Calculated properties

DFT (r2SCAN) gives a threefold-coordinated Si atom with one dangling bond and three N neighbours, near the interface between Si3N4 and the polar faces of Al0.25Ga0.75N (1.0 Å into the amorphous Si3N4 from interface 2, the N face, (000-1), of Al0.25Ga0.75N against Si3N4, total charge +1, reaction: Si-H + H on an anion → bare Si + H2) (remark: one path at one site in one model; the end is hardly a minimum; only H's modes are counted, with one too many at the saddle; not checked against measurements) a zero-point correction to the forward barrier (with hydrogen) of -0.133 eV, a zero-point correction to the forward barrier (with deuterium) of -0.094 eV, a zero-point correction to the reverse barrier (with hydrogen) of 0.049 eV, a zero-point correction to the reverse barrier (with deuterium) of 0.034 eV, a zero-point correction to the reaction energy (with hydrogen) of -0.182 eV and a zero-point correction to the reaction energy (with deuterium) of -0.129 eV.

DFT (r2SCAN) gives a pristine In–O bond near the a-SiO2/a-InGaZnO4 interface (structural model 2) (0.4 Å into the amorphous SiO2 from interface 1, total charge 0, reaction: among the atoms of In-O + H2, a step that breaks H-H and forms In-H and O-H) (remark: one path at one site in one model; a more direct path may be much lower; only H's modes are counted; not checked against measurements) a zero-point correction to the forward barrier (with hydrogen) of -0.006 eV, a zero-point correction to the forward barrier (with deuterium) of -0.004 eV, a zero-point correction to the reverse barrier (with hydrogen) of -0.144 eV, a zero-point correction to the reverse barrier (with deuterium) of -0.102 eV, a zero-point correction to the reaction energy (with hydrogen) of 0.137 eV and a zero-point correction to the reaction energy (with deuterium) of 0.097 eV.

DFT (r2SCAN) gives regular O atom near the a-Al2O3/a-InGa3Zn2O8 interface (1.9 Å into the amorphous Al2O3 from interface 2, total charge +1, reaction: O-H → H on another O, sought towards the channel's middle) (remark: one path at one site in one model; only H's modes are counted; not checked against measurements) a zero-point correction to the forward barrier (with hydrogen) of -0.140 eV, a zero-point correction to the forward barrier (with deuterium) of -0.099 eV, a zero-point correction to the reverse barrier (with hydrogen) of -0.150 eV, a zero-point correction to the reverse barrier (with deuterium) of -0.106 eV, a zero-point correction to the reaction energy (with hydrogen) of 0.010 eV and a zero-point correction to the reaction energy (with deuterium) of 0.007 eV.

DFT (r2SCAN) predicts that a single O vacancy in the near-interface region of an amorphous Al2O3/(-201)-oriented β-Ga2O3 structure (1.1 Å into the amorphous Al2O3 from interface 1, total charge 0, reaction: the O vacancy + H2 → 2 H on its cations) (remark: one path at one site in one model; only H's modes are counted; not checked against measurements) has a zero-point correction to the forward barrier (with hydrogen) of -0.050 eV, a zero-point correction to the forward barrier (with deuterium) of -0.036 eV, a zero-point correction to the reverse barrier (with hydrogen) of -0.033 eV, a zero-point correction to the reverse barrier (with deuterium) of -0.024 eV, a zero-point correction to the reaction energy (with hydrogen) of -0.017 eV and a zero-point correction to the reaction energy (with deuterium) of -0.012 eV.

DFT (r2SCAN) predicts that a Si DB with three O nearest neighbours near the interface of SiO2/4H-SiC, polar faces (4.6 Å into the amorphous SiO2 from interface 1, the Si face, (0001), of 4H-SiC against SiO2, total charge 0, reaction: Si-F + H2O → Si-OH + HF) (remark: one path at one site in one model; a higher saddle may be missing; only H's modes are counted, with one too many at the saddle; not checked against measurements) has a zero-point correction to the forward barrier (with hydrogen) of 0.008 eV, a zero-point correction to the forward barrier (with deuterium) of 0.006 eV, a zero-point correction to the reverse barrier (with hydrogen) of 0.035 eV, a zero-point correction to the reverse barrier (with deuterium) of 0.025 eV, a zero-point correction to the reaction energy (with hydrogen) of -0.027 eV and a zero-point correction to the reaction energy (with deuterium) of -0.019 eV.

DFT (r2SCAN) gives a normal Si-Si bond near the interface between SiO2 and Si0.75Ge0.25(001) strained to the Si lattice constant (1.6 Å into the Si0.75Ge0.25 from interface 1, total charge 0, reaction: Si-Si + H2 → Si-H + H-Si) (remark: one path at one site in one model; the reactants have a lower arrangement; only H's modes are counted; not checked against measurements) a zero-point correction to the forward barrier (with hydrogen) of -0.069 eV, a zero-point correction to the forward barrier (with deuterium) of -0.049 eV, a zero-point correction to the reverse barrier (with hydrogen) of -0.118 eV, a zero-point correction to the reverse barrier (with deuterium) of -0.084 eV, a zero-point correction to the reaction energy (with hydrogen) of 0.049 eV and a zero-point correction to the reaction energy (with deuterium) of 0.035 eV.

DFT (r2SCAN) gives a regular Al-O bond near the interface of Al2O3 on As-terminated In0.5Ga0.5As(001) (1.0 Å into the amorphous Al2O3 from interface 1, the upper As-terminated (001) face of In0.5Ga0.5As against Al2O3, total charge 0, reaction: Al-O + H2 → Al-H + H-O) (remark: one path at one site in one model; the bonds that change differ from those named; only H's modes are counted; not checked against measurements) a zero-point correction to the forward barrier (with hydrogen) of 0.046 eV, a zero-point correction to the forward barrier (with deuterium) of 0.033 eV, a zero-point correction to the reverse barrier (with hydrogen) of -0.093 eV, a zero-point correction to the reverse barrier (with deuterium) of -0.066 eV, a zero-point correction to the reaction energy (with hydrogen) of 0.139 eV and a zero-point correction to the reaction energy (with deuterium) of 0.099 eV.

DFT (r2SCAN) gives Si DB with Si_2O backbonding near the SiO2/Si(001) interface (1.2 Å into the Si from interface 1, total charge +1, reaction: Si-H → bare Si + H in a nearby bond) (remark: one path at one site in one model; only H's modes are counted; the same calculation in HSE06 missed its lab check) a zero-point correction to the forward barrier (with hydrogen) of -0.072 eV, a zero-point correction to the forward barrier (with deuterium) of -0.051 eV, a zero-point correction to the reverse barrier (with hydrogen) of -0.054 eV, a zero-point correction to the reverse barrier (with deuterium) of -0.038 eV, a zero-point correction to the reaction energy (with hydrogen) of -0.019 eV and a zero-point correction to the reaction energy (with deuterium) of -0.013 eV.

DFT (r2SCAN) predicts that Si dangling-bond defect backed by Ge, O and Si, one each, near the interface of HfO2/SiO2 on Si0.75Ge0.25(001) strained to Si (0.6 Å into the Si0.75Ge0.25 from interface 1, the upper (001) face of Si0.75Ge0.25 against SiO2, total charge 0, reaction: among the atoms of Si-Cl + H2O, a step that breaks Si-Cl and O-H and forms Si-O, Hf-Cl and O-H) (remark: one path at one site in one model; a more direct path may be much lower; only H's modes are counted, with one too many at the saddle; not checked against measurements) has a zero-point correction to the forward barrier (with hydrogen) of -0.087 eV, a zero-point correction to the forward barrier (with deuterium) of -0.061 eV, a zero-point correction to the reverse barrier (with hydrogen) of -0.067 eV, a zero-point correction to the reverse barrier (with deuterium) of -0.047 eV, a zero-point correction to the reaction energy (with hydrogen) of -0.020 eV and a zero-point correction to the reaction energy (with deuterium) of -0.014 eV.

DFT (r2SCAN) gives an N dangling bond (backed by three Ga) near the interface of Si3N4 on GaN(1-100) (1.0 Å into the GaN from interface 2, total charge 0, reaction: N• + H2 → N-H + H) (remark: one path at one site in one model; the start was held apart, and is no minimum; a doubtful saddle; no saddle lies above both ends; more than one step, with one saddle converged; only H's modes are counted; not checked against measurements) a zero-point correction to the forward barrier (with hydrogen) of 0.000 eV, a zero-point correction to the forward barrier (with deuterium) of 0.000 eV, a zero-point correction to the reverse barrier (with hydrogen) of 0.055 eV, a zero-point correction to the reverse barrier (with deuterium) of 0.039 eV, a zero-point correction to the reaction energy (with hydrogen) of -0.055 eV and a zero-point correction to the reaction energy (with deuterium) of -0.039 eV.

DFT (r2SCAN) predicts that regular O atom near the a-HfO2/a-InGaZn4O7 interface (0.6 Å into the amorphous InGaZn4O7 from interface 1, total charge +1, reaction: O-H → H on another O, sought towards the channel's middle) (remark: one path at one site in one model; only H's modes are counted; not checked against measurements) has a zero-point correction to the forward barrier (with hydrogen) of -0.135 eV, a zero-point correction to the forward barrier (with deuterium) of -0.095 eV, a zero-point correction to the reverse barrier (with hydrogen) of -0.138 eV, a zero-point correction to the reverse barrier (with deuterium) of -0.098 eV, a zero-point correction to the reaction energy (with hydrogen) of 0.003 eV and a zero-point correction to the reaction energy (with deuterium) of 0.002 eV.